Calculated properties

Formula; System; Theory; Remark; Result
In-Ga-Zn oxide (amorphous, 3:2:1 metal atomic ratio); "O atom (bonded to 2 In and 2 Ga; to 2 In and 1 Ga without the defect; 3.28 Å from the defect) at an O vacancy holding two H (charge 0; as two H on metals; the missing O was bonded to 2 In, 1 Ga and 1 Zn; nearest metals Zn at 1.7 Å, Ga at 2.0 Å, In at 2.8 Å, In at 2.8 Å and In at 3.2 Å)"; LAK on r2SCAN geometries; "such values missed their lab check; a learned potential made the glass; includes a lasting rearrangement of the glass"; electric quadrupole coupling constant C_Q of the O-17 nucleus -1.74 MHz
Ga-Zn-O in the amorphous phase (Ga:Zn at. ratio 2:1); "O atom (bonded to 2 Ga and 2 Zn; 2.78 Å from the defect) at interstitial H (charge -1; as H on metal; nearest metals Ga at 1.5 Å, Ga at 2.5 Å, Ga at 2.8 Å, Ga at 3.0 Å and Ga at 3.1 Å)"; HSE06 on r2SCAN geometries; "such values missed their lab check; a learned potential made the glass; usually not the lowest form at this charge"; electric quadrupole coupling constant C_Q of the O-17 nucleus -4.43 MHz
Ga-Zn-O in the amorphous phase (Ga:Zn at. ratio 1:1); "O atom (bonded to 1 Ga and 3 Zn; 3.10 Å from the defect) at an O vacancy (charge 0; the missing O was bonded to 2 Ga and 1 Zn; nearest metals Ga at 1.5 Å, Ga at 1.6 Å, Zn at 2.3 Å, Zn at 3.3 Å and Ga at 3.6 Å)"; HSE06 on r2SCAN geometries; "such values missed their lab check; a learned potential made the glass"; electric quadrupole coupling constant C_Q of the O-17 nucleus -2.22 MHz
In-Zn-O in the amorphous phase (In:Zn at. ratio 1:1); "O atom (bonded to 1 In and 3 Zn; 3.59 Å from the defect) at interstitial H (charge +1; as a hydroxyl; nearest metals Zn at 2.5 Å, Zn at 2.5 Å, In at 2.7 Å, In at 3.0 Å and In at 3.0 Å)"; r2SCAN meta-GGA; "such values missed their lab check; a learned potential made the glass"; "electric quadrupole coupling constant C_Q of the O-17 nucleus 2.26 MHz; quadrupolar asymmetry 0.45"
In-Ga-Zn oxide (amorphous, 4:1:1 metal atomic ratio); "O atom (neighbours In at 2.11 Å (which has 5 O), In at 2.21 Å (6 O), In at 2.36 Å (6 O), In at 2.45 Å (4 O); 3.62 Å from the defect) at an O vacancy holding one H (charge -1; as H on metal; the missing O was bonded to 1 In and 2 Ga; nearest metals Ga at 1.6 Å, In at 1.7 Å, Ga at 2.1 Å, In at 3.5 Å and In at 3.6 Å)"; r2SCAN meta-GGA; "such values missed their lab check; a learned potential made the glass; it may ionize in a larger cell; metals trap two of the electrons, and in HSE06 such forms are almost never as stable as charge +1"; "electric quadrupole coupling constant C_Q of the O-17 nucleus -1.76 MHz; quadrupolar asymmetry 0.61"
In-Ga-O in the amorphous phase (In:Ga at. ratio 2:1); "O atom (bonded to 1 In and 2 Ga; 2.75 Å from the defect) at interstitial H (charge +1; as a hydroxyl; nearest metals In at 2.4 Å, In at 2.4 Å, In at 3.0 Å, Ga at 3.1 Å and Ga at 3.1 Å)"; HSE06 on r2SCAN geometries; "such values missed their lab check; a learned potential made the glass"; electric quadrupole coupling constant C_Q of the O-17 nucleus 5.97 MHz
In-Ga-O in the amorphous phase (In:Ga at. ratio 1:2); O atom (bonded to 3 Ga at 1.88 to 1.93 Å), defect-free quenched configuration #7; r2SCAN with semicore states; "such values missed their lab check; a learned potential made the glass"; electric quadrupole coupling constant C_Q of the O-17 nucleus 6.44 MHz
In-Zn-O in the amorphous phase (In:Zn at. ratio 5:1); O atom (bonded to 4 In at 2.07 to 2.38 Å), defect-free quenched configuration #4; LAK on r2SCAN geometries; "such values missed their lab check; a learned potential made the glass"; electric quadrupole coupling constant C_Q of the O-17 nucleus 2.67 MHz
In-Ga-Zn oxide (amorphous, 1:3:2 metal atomic ratio); "O atom (bonded to 2 Ga and 1 Zn; 2.87 Å from the defect) at an O vacancy holding one H (charge +1; as H on metal; the missing O was bonded to 2 Ga and 1 Zn; nearest metals Ga at 1.8 Å, Ga at 1.9 Å, Zn at 2.2 Å, Ga at 2.9 Å and Zn at 3.4 Å)"; r2SCAN meta-GGA; "such values missed their lab check; a learned potential made the glass"; "electric quadrupole coupling constant C_Q of the O-17 nucleus 5.62 MHz; quadrupolar asymmetry 0.63"
In-Ga-Zn oxide (amorphous, 1:1:4 metal atomic ratio); "O atom (bonded to 1 In and 3 Zn; 3.20 Å from the defect) at an O vacancy (charge 0; the missing O was bonded to 4 Zn; nearest metals Zn at 1.6 Å, Zn at 1.7 Å, Zn at 1.8 Å, Zn at 1.8 Å and Ga at 3.5 Å)"; r2SCAN meta-GGA; "such values missed their lab check; a learned potential made the glass"; "electric quadrupole coupling constant C_Q of the O-17 nucleus -2.05 MHz; quadrupolar asymmetry 0.89"
In-Zn-O in the amorphous phase (In:Zn at. ratio 1:2); "O atom (bonded to 4 In; 2.74 Å from the defect) at interstitial H (charge +1; as a hydroxyl; nearest metals In at 2.5 Å, In at 2.5 Å, In at 2.6 Å, In at 2.7 Å and In at 3.5 Å)"; LAK on r2SCAN geometries; "such values missed their lab check; a learned potential made the glass; includes a lasting rearrangement of the glass"; electric quadrupole coupling constant C_Q of the O-17 nucleus -1.71 MHz
In-Ga-Zn oxide (amorphous, 2:1:3 metal atomic ratio); "O atom (bonded to 4 Zn; 2.95 Å from the defect) at an O vacancy holding one H (charge +1; as H on metal; the missing O was bonded to 1 In and 2 Zn; nearest metals Zn at 1.8 Å, In at 2.0 Å, Zn at 2.6 Å, Zn at 3.4 Å and Zn at 3.4 Å)"; r2SCAN meta-GGA; "such values missed their lab check; a learned potential made the glass; the sign means little, as η is near 1"; "electric quadrupole coupling constant C_Q of the O-17 nucleus -1.00 MHz; quadrupolar asymmetry 0.91"
amorphous Ga-Zn oxide (Ga:Zn = 5:1); "O atom (bonded to 3 Ga; 3.74 Å from the defect) at interstitial H (charge -1; as a hydroxyl; nearest metals Zn at 2.5 Å, Ga at 2.5 Å, Ga at 2.5 Å, Ga at 2.6 Å and Ga at 2.8 Å)"; r2SCAN meta-GGA; "such values missed their lab check; a learned potential made the glass; metals trap two of the electrons; includes a lasting rearrangement of the glass"; "electric quadrupole coupling constant C_Q of the O-17 nucleus 5.53 MHz; quadrupolar asymmetry 0.30"
Ga-Zn-O in the amorphous phase (Ga:Zn at. ratio 1:5); "O atom (neighbours Zn at 1.77 Å (which has 2 O), Zn at 1.91 Å (4 O), Zn at 1.92 Å (4 O); 3.07 Å from the defect) at an O vacancy (charge +2; the missing O was bonded to 1 Ga and 2 Zn; nearest metals Ga at 1.8 Å, Zn at 2.1 Å, Zn at 2.5 Å, Zn at 3.2 Å and Zn at 3.6 Å)"; r2SCAN meta-GGA; "such values missed their lab check; a learned potential made the glass; the sign means little, as η is near 1"; "electric quadrupole coupling constant C_Q of the O-17 nucleus 3.66 MHz; quadrupolar asymmetry 0.99"
In-Zn-O in the amorphous phase (In:Zn at. ratio 2:1); "O atom (neighbours Zn at 1.92 Å (which has 4 O), In at 2.05 Å (5 O), In at 2.07 Å (6 O); 3.07 Å from the defect) at interstitial H (charge -1; as H on metal; nearest metals In at 1.8 Å, In at 2.0 Å, Zn at 2.9 Å, Zn at 3.1 Å and In at 3.4 Å)"; LAK on r2SCAN geometries; "such values missed their lab check; a learned potential made the glass; usually not the lowest form at this charge"; "electric quadrupole coupling constant C_Q of the O-17 nucleus 4.48 MHz; quadrupolar asymmetry 0.59"
In-Ga-Zn oxide (amorphous, 2:1:1 metal atomic ratio); "O atom (bonded to 3 In and 1 Zn; 2.92 Å from the defect) at an O vacancy holding one H (charge -1; as H on metal; the missing O was bonded to 1 In and 2 Ga; nearest metals Ga at 1.9 Å, Ga at 2.0 Å, In at 2.3 Å, In at 3.0 Å and Zn at 3.5 Å)"; HSE06 on r2SCAN geometries; "such values missed their lab check; a learned potential made the glass; it may ionize in a larger cell; metals trap two of the electrons, and in HSE06 such forms are almost never as stable as charge +1"; electric quadrupole coupling constant C_Q of the O-17 nucleus 1.33 MHz